{"compound": "trigonal WMoN2", "space_group": "P-3m1", "method": "PBE+rVV10L", "average DOS within approximately ±0.2 eV of the Fermi level [states/eV per atom]": 0.451, "average band velocity magnitude at EF [10⁵ m/s]": 7.187}
{"compound": "tetragonal Co2SSe", "space_group": "P4mm", "method": "DFT (PBE)", "average DOS within approximately ±0.2 eV of the Fermi level [states/eV per atom]": 1.179, "average band velocity magnitude at EF [10⁵ m/s]": 2.173, "largest local magnetic moment (spin contribution) [μ_B]": 0.041}
{"compound": "AlB2-type tantalum diboride", "space_group": "P6/mmm", "method": "DFT (PBE)", "average DOS within approximately ±0.2 eV of the Fermi level [states/eV per atom]": 0.342, "average band velocity magnitude at EF [10⁵ m/s]": 8.579}
{"compound": "tetragonal SrAg2Si2", "space_group": "I4/mmm", "system": "under 4 GPa", "method": "WC", "average DOS within approximately ±0.2 eV of the Fermi level [states/eV per atom]": 0.283}